{"compound": "Pd2SnTe3Se3", "space_group": "Cm", "system": "neutral Pd-on-Se antisite (next to 3 Pd), 27-atom cell", "method": "DFT-HSE06", "remark": "doubtful", "density of states N(E) averaged over approximately EF ± 0.4 eV [states/eV per atom]": 0.346}
{"compound": "La4InCl5", "space_group": "C2/m, no. 12", "system": "neutral chlorine vacancy (site 2 of 3), supercell size: 30 atoms", "method": "TM", "density of states N(E) averaged over approximately EF ± 0.4 eV [states/eV per atom]": 0.608}
{"compound": "Sc2SeS", "space_group": "P63/mmc", "method": "DFT-HSE06", "density of states N(E) averaged over approximately EF ± 0.4 eV [states/eV per atom]": 0.318}
{"compound": "Ca2Rh3Pt", "space_group": "R-3m, no. 166", "system": "barium incorporated on the calcium sublattice, 1 in every 8 substituted", "method": "optB88-vdW", "density of states N(E) averaged over approximately EF ± 0.4 eV [states/eV per atom]": 0.864}
{"compound": "V7Cr", "space_group": "I4/mmm, no. 139", "system": "nickel incorporated on the chromium sublattice, 1 in every 4 substituted", "method": "HSE12", "density of states N(E) averaged over approximately EF ± 0.4 eV [states/eV per atom]": 0.861}
{"compound": "Cr3MnGa2", "space_group": "P4mm, no. 99", "method": "DFT-HSE06", "density of states N(E) averaged over approximately EF ± 0.4 eV [states/eV per atom]": 0.479}
{"compound": "Ru5PtAg4Cu4", "space_group": "P-1, no. 2", "method": "optB88-vdW", "density of states N(E) averaged over approximately EF ± 0.4 eV [states/eV per atom]": 0.864}
{"compound": "NbCoNiAl", "space_group": "F-43m, no. 216", "system": "neutral niobium vacancy, supercell size: 32 atoms", "method": "DFT-HSE06", "density of states N(E) averaged over approximately EF ± 0.4 eV [states/eV per atom]": 0.262, "electron spin polarization in an energy window around EF [%]": -3.85, "total spin moment ms of the cell [μB]": 15.83, "largest on-site spin moment [μB]": 1.672}